r²SCAN+U run on trigonal CsFe(SO₄)₂ (P-3) finished: average on-site IFC (Cs) = 33 N/m, average on-site IFC (Fe) = 247 N/m, average on-site IFC (S) = 1206 N/m, average on-site IFC (O) = 363 N/m
r²SCAN run on YGaTeO6 (P-31c) (remark: without LO-TO splitting) finished: highest phonon wavenumber at q = 0 (without LO–TO splitting) = 751 cm-1
r²SCAN run on pseudobrookite Sc₂TiO₅ finished: cell volume per atom = 12.5 Å3/atom
r²SCAN+rVV10 run on rhombohedral Bi₂GeSe₄ (R3m), at 300 K finished: third-order force as a percentage of the second-order force for classical thermal displacements = 20, four-phonon scattering as a percentage of all scattering of heat-carrying phonons = 7, coherence contribution to lattice thermal conductivity in percent = 9
r²SCAN with spin–orbit coupling run on monoclinic CsTa(PO₄)₂ (C2/m), positive charge carriers (holes) (remark: The holes are so heavy that they may hop rather than move in bands, which the calculation assumes) finished: maximum power factor divided by relaxation time at 300 K = 7.4 ×10¹⁰ W/(m K² s), maximum power factor divided by relaxation time at 600 K = 9.3 ×10¹⁰ W/(m K² s), maximum power factor divided by relaxation time at 900 K = 9.9 ×10¹⁰ W/(m K² s)
r²SCAN run on NdTl (Pm-3m) finished: pressure shift rate of the highest-frequency vibrational mode = 3.4 cm-1/GPa, Grüneisen parameter γ_i of the highest-wavenumber mode = 2.60, lowest Grüneisen parameter among modes from 50 cm-1 upward = 2.6, bulk modulus = 57 GPa
r²SCAN with spin–orbit coupling run on orthorhombic Mg₂AsN₃ (Cmc2₁), conduction electrons finished: Seebeck coefficient at 900 K and a carrier concentration of 1e+18 cm⁻³ = -481 μV K⁻¹, Seebeck coefficient at 900 K and a carrier concentration of 1e+19 cm⁻³ = -286 μV K⁻¹, Seebeck coefficient at 900 K and a carrier concentration of 1e+20 cm⁻³ = -117 μV K⁻¹
r²SCAN+rVV10 run on In3AsTe3 (Cm), at 300 K finished: median speed of heat-carrying phonons along the highest-κ direction = 1.1 km/s, median τ_ph (heat carriers, highest-κ direction) = 16 ps
HSE06 with spin–orbit coupling run on tetragonal Sr₅Ge₃ (I4/mcm) finished: intrinsic carrier density at 300 K = 7.3e+19 cm⁻³, intrinsic carrier density at 600 K = 1.2e+20 cm⁻³, intrinsic carrier density at 900 K = 2.2e+20 cm⁻³
r²SCAN run on MgBeSe2 (Cm) finished: powder SHG coefficient = 2.77 pm/V, maximum second-order NLO coefficient d for co-polarized fundamental and SH waves = 5.20 pm/V, Miller's ratio = 0.046 pm/V
r²SCAN with spin–orbit coupling run on orthorhombic ordered Sn₀.₂₅Ge₀.₇₅O₂ (Immm), conduction electrons finished: Seebeck coefficient at 600 K and a carrier concentration of 1e+18 cm⁻³ = -404 μV K⁻¹, Seebeck coefficient at 600 K and a carrier concentration of 1e+19 cm⁻³ = -214 μV K⁻¹, Seebeck coefficient at 600 K and a carrier concentration of 1e+20 cm⁻³ = -71 μV K⁻¹
r²SCAN+rVV10 run on cubic strontium chloride, at 300 K finished: ω at 50% κ_ph accumulation = 68 cm-1, ω at 90% κ_ph accumulation = 156 cm-1